First-principles data

According to HISS, a Ge–Ge defect pair (Ge_Si–Ge_Si) in beta-Si3N4 (total spin moment of 1 μB in the -1 charge state and 0 μB in the -2 charge state, with a metastable structure in the -2 charge state) (remark: one charge is never the lowest (negative U); this method missed its lab check) has a transition level above valence band (-1/-2) of 5.84 eV and a transition level below conduction band (-1/-2) of 0.78 eV.
According to r2SCAN+rVV10 + SOC, an adatom of Ni on free-standing monolayer arsenene (buckled honeycomb) (remark: such values missed their lab check) has a transition level above valence band (0/-1) of 1.89 eV, a transition level below conduction band (0/-1) of -0.09 eV and a transition level relative to the vacuum level (0/-1) of -3.66 eV.
According to r2SCAN, a Be–Zn defect pair (Be_Al–Zn_Al) in AlN (ground-state configuration in each charge state) (remark: the spin is unsure; not checked against measurements) has a transition level above valence band (0/-1) of 0.38 eV, a pressure coefficient of the transition level's height above the valence band (0/-1) of -11 meV/GPa and a pressure coefficient of the transition level's depth below the conduction band (0/-1) of 53 meV/GPa.
According to DD-r2SCAN, a Mn–P defect pair (Mn_Ga–P_N) in GaN (ground-state configuration in each charge state) (remark: not checked against measurements) has a transition level above valence band (+2/+1) of 0.62 eV, a pressure coefficient of the transition level's height above the valence band (+2/+1) of 0 meV/GPa and a pressure coefficient of the transition level's depth below the conduction band (+2/+1) of 37 meV/GPa.
At the DD-RSH-CAM level, Ba replacing Al (Ba_Al) in ordered In0.25Al0.75P (space group P-43m, No. 215) (alloy with ordered site occupancies) (remark: a charge may not be stable; this method missed its lab check) shows a transition level above valence band (+2/+1) of 0.42 eV, a transition level below conduction band (+2/+1) of 2.13 eV, a transition level above valence band (+1/0) of 0.43 eV and a transition level below conduction band (+1/0) of 2.12 eV.
At the r2SCAN with HSE06 band edges level, Se replacing O (Se_O) in HfSiO4 (space group I4_1/amd, No. 141) (remark: the host's gap may be too narrow) shows a transition level above valence band (+1/0) of 2.19 eV and a transition level below conduction band (+1/0) of 5.05 eV.
At the HSE06 level, Rh replacing Hf (Rh_Hf) in ordered Hf0.5Zr0.5O2 (space group Pc, No. 7) (spin magnetic moments of 2 and 1 μB in charge states +1 and 0, respectively) shows a transition level above valence band (+1/0) of 1.11 eV and a transition level below conduction band (+1/0) of 4.51 eV.
At the DD-RSH-CAM level, interstitial Ag (Ag_i) in rhombohedral BaTiO3 (remark: a lower state may be missing; less sure for a partly filled d or f shell; this method missed its lab check) shows a transition level above valence band (+3/+2) of 1.90 eV, a transition level below conduction band (+3/+2) of 3.29 eV, a transition level above valence band (+2/+1) of 2.43 eV and a transition level below conduction band (+2/+1) of 2.76 eV.
According to r2SCAN, Te replacing O (Te_O) in alpha-Al2O3 (total spin moment of 1 μB in the +3 charge state and 0 μB in the +2 charge state, with a metastable structure in the +3 charge state) (remark: one charge is never the lowest (negative U); this method missed its lab check) has a transition level above valence band (+3/+2) of 1.44 eV and a transition level below conduction band (+3/+2) of 5.71 eV.
According to r2SCAN, a Lu–vacancy defect pair (Lu_Hf–V_O) in monoclinic HfO2 (space group P2_1/c, No. 14) (O site with Hf coordination number 3 and average bond distance 2.08 Å, supercell moment 1 μB for charge 0, 0 μB for charge -1) (remark: this method missed its lab check) has a transition level above valence band (0/-1) of 3.79 eV and a transition level below conduction band (0/-1) of 0.80 eV.
According to HSE06, interstitial Mn (Mn_i) in ordered Mg0.5Zn0.5Se (space group P-4m2, No. 115) (alloy with ordered site occupancies) (remark: a lower state may be missing; less sure for a partly filled d or f shell; the host's gap may be too narrow; this method missed its lab check) has a transition level above valence band (+2/+1) of 2.15 eV and a transition level below conduction band (+2/+1) of 0.79 eV.
According to HSE06, Bi replacing Mg (Bi_Mg) in MgAl2O4 spinel (space group Fd-3m, No. 227) (remark: spin-orbit coupling matters here, and is left out; the host's gap may be too narrow) has a transition level above valence band (+2/+1) of 1.64 eV, a transition level below conduction band (+2/+1) of 5.55 eV, a transition level above valence band (+1/0) of 5.77 eV, a transition level below conduction band (+1/0) of 1.41 eV, a transition level above valence band (0/-1) of 6.41 eV and a transition level below conduction band (0/-1) of 0.77 eV.
At the HISS level, a Sb–F defect pair (Sb_Si–F_i) in Si (spin magnetic moments of 0 and 1 μB in charge states +2 and +1, respectively) (remark: one charge is never the lowest (negative U); the pair isn't bound at some charges; this method missed its lab check) shows a transition level above valence band (+2/+1) of 1.04 eV and a transition level below conduction band (+2/+1) of 0.38 eV.
According to r2SCAN with HSE06 band edges, interstitial H (H_i) in ordered AlSb0.125As0.875 (space group F-43m, No. 216) (alloy with ordered site occupancies) (remark: a lower state may be missing) has a transition level above valence band (+1/-1) of 0.68 eV and a transition level below conduction band (+1/-1) of 0.97 eV.
According to r2SCAN+rVV10 + SOC, an adatom of Cl on free-standing monolayer GaTe (remark: such values missed their lab check) has a transition level above valence band (+1/0) of 0.24 eV, a transition level below conduction band (+1/0) of 1.47 eV, a transition level relative to the vacuum level (+1/0) of -5.17 eV, a transition level above valence band (0/-1) of 0.70 eV, a transition level below conduction band (0/-1) of 1.01 eV and a transition level relative to the vacuum level (0/-1) of -4.71 eV.
At the HSE06 level, interstitial Mn in Al2SbAs (space group P-4m2) (an ordered alloy) (remark: a lower state may be missing; spin-orbit coupling matters here, and is left out; less sure for a partly filled d or f shell; this method missed its lab check) shows a transition level above valence band (+2/+1) of 0.85 eV and a transition level below conduction band (+2/+1) of 0.49 eV.
According to HSE06, a vacancy of Se in free-standing monolayer GeSe (puckered) (remark: an unsure charge correction; a charge is only barely stable; such values missed their lab check) has a transition level above valence band (+2/+1) of -0.30 eV, a transition level below conduction band (+2/+1) of 2.21 eV and a transition level relative to the vacuum level (+2/+1) of -5.42 eV.
At the DD-RSH-CAM level, Fe replacing Y (Fe_Y) in rhombohedral YOF (space group R-3m, No. 166) (remark: less sure for a partly filled d or f shell; a charge may not be stable; the host's gap may be too wide; this method missed its lab check) shows a transition level above valence band (+1/0) of 1.83 eV and a transition level below conduction band (+1/0) of 6.69 eV.
At the HSE06 level, Pb replacing Zn (Pb_Zn) in ordered ZnSe0.25S0.75 (space group P-43m, No. 215) (alloy with ordered site occupancies) (remark: spin-orbit coupling matters here, and is left out; the host's gap may be too narrow) shows a transition level above valence band (+2/+1) of 0.60 eV, a transition level below conduction band (+2/+1) of 2.43 eV, a transition level above valence band (+1/0) of 1.02 eV and a transition level below conduction band (+1/0) of 2.01 eV.
According to HSE06, Ir replacing Sc (Ir_Sc) in ordered Sc0.125Al0.875N (space group Cm, No. 8) (alloy with ordered site occupancies) (remark: spin-orbit coupling matters here, and is left out; less sure for a partly filled d or f shell; the host's gap may be too narrow) has a transition level above valence band (+2/+1) of 1.87 eV, a transition level below conduction band (+2/+1) of 3.47 eV, a transition level above valence band (+1/0) of 2.60 eV, a transition level below conduction band (+1/0) of 2.74 eV, a transition level above valence band (0/-1) of 3.31 eV and a transition level below conduction band (0/-1) of 2.04 eV.
According to r2SCAN+rVV10 on r2SCAN geometries, an extra W atom in amorphous HfO2 (mean over cells' lowest sites) (remark: not checked against measurements; a learned potential made the glass) has a transition level above valence band (+6/+5) of 1.82 eV, a transition level above valence band (+5/+4) of 2.37 eV, a transition level above valence band (+4/+2) of 2.74 eV and a transition level above valence band (+2/0) of 3.15 eV.
According to r2SCAN, an extra Rh atom in silicon-rich hydrogenated amorphous silicon nitride (SiN:H) with 13% H (mean over cells' lowest sites) (remark: not checked against measurements; the glass is a bond-switching model) has a transition level above valence band (+1/0) of 0.83 eV and a transition level above valence band (0/-1) of 0.98 eV.
According to HSE06, a B-vacancy complex (B_Ge–V_Ge) in Ge (spin magnetic moments of 1 and 0 μB in charge states -2 and -3, respectively) (remark: the pair isn't bound at some charges; less sure for a partly filled level; depends on the cell's size) has a transition level above valence band (-2/-3) of 0.61 eV and a transition level below conduction band (-2/-3) of 0.19 eV.
At the r2SCAN+rVV10 with HSE06 band edges level, Sb on Se's site in rhombohedral Bi2Se3 (space group R-3m) (on the 6c site with 3 Bi neighbours at a mean 2.85 Å) (remark: spin-orbit coupling matters here, and is left out; a charge may not be stable; an unsure finite-size correction; this method missed its lab check) shows a transition level above valence band (+5/-1) of 0.22 eV and a transition level below conduction band (+5/-1) of 0.59 eV.
At the r2SCAN level, an extra Mg atom in amorphous CaMgSi2O6 (mean over cells' lowest sites) (remark: not checked against measurements; a learned potential made the glass) shows a transition level above valence band (+2/0) of 3.52 eV.
According to r2SCAN, N replacing O (N_O) in A-type La2O3 (total spin moment of 1 μB in the +6 charge state and 0 μB in the +5 charge state, with a metastable structure in the +5 charge state) (remark: it has rearranged away from the named sites; one charge is never the lowest (negative U); an unsure charge correction; one charge would lose its carrier to a band; the host itself traps this carrier about as well; this method missed its lab check) has a transition level above valence band (+6/+5) of -0.65 eV and a transition level below conduction band (+6/+5) of 4.87 eV.
According to HSE06, a Ca–Ti defect pair (Ca_Zr–Ti_Zr) in baddeleyite (ZrO2) (ground-state configuration in each charge state) (remark: the pair may not be bound; not checked against measurements) has a transition level above valence band (-2/-3) of 4.36 eV, a pressure coefficient of the transition level's height above the valence band (-2/-3) of 17 meV/GPa and a pressure coefficient of the transition level's depth below the conduction band (-2/-3) of -21 meV/GPa.
At the DD-r2SCAN level, a F–F defect pair (F_i–F_i) in InGaZnO4 (space group P2/m, No. 10) (ordered cations, spin moment of 0 μB in the 0 charge state and 1 μB in the -1 charge state, with the 0 state in a metastable geometry) (remark: it has rearranged away from the named sites; one charge is never the lowest (negative U)) shows a transition level above valence band (0/-1) of 1.85 eV and a transition level below conduction band (0/-1) of 2.23 eV.
At the DD-r2SCAN level, a N–vacancy defect pair (N_O–V_O) in cubic In2O3 (total spin moment of 1 μB in the +2 charge state and 0 μB in the +1 charge state, with a metastable structure in the +1 charge state) (remark: one charge is never the lowest (negative U)) shows a transition level above valence band (+2/+1) of 1.82 eV and a transition level below conduction band (+2/+1) of 1.70 eV.
At the HSE06 on r2SCAN geometries level, Zn interstitial in a-MgSiO3 (ensemble mean over amorphous models, lowest-energy site in each) (remark: not checked against measurements; a learned potential made the glass) shows a transition level above valence band (+2/0) of 3.85 eV.
According to r2SCAN with HSE06 band edges, As replacing O (As_O) in cassiterite (SnO2) (remark: an unsure finite-size correction; the host's gap may be too narrow; this method missed its lab check) has a transition level above valence band (+5/+3) of 1.87 eV.
At the HSE06 level, Pt replacing W (Pt_W) in WO3 (space group P2_1/c, No. 14) (remark: spin-orbit coupling matters here, and is left out; less sure for a partly filled d or f shell; the host's gap is unsure) shows a transition level above valence band (0/-1) of 1.12 eV, a transition level below conduction band (0/-1) of 2.05 eV, a transition level above valence band (-1/-2) of 1.52 eV, a transition level below conduction band (-1/-2) of 1.64 eV, a transition level above valence band (-2/-3) of 2.76 eV and a transition level below conduction band (-2/-3) of 0.40 eV.